Within HSE06, Zn2SiGePAs3 (space group P1) (remark: doubtful: it includes the strain energy of another functional's geometry) is found to have an energy of mixing from Zn2Si2PAs3 and Zn2Ge2PAs3 in the C2 structure of 0.030 meV/atom.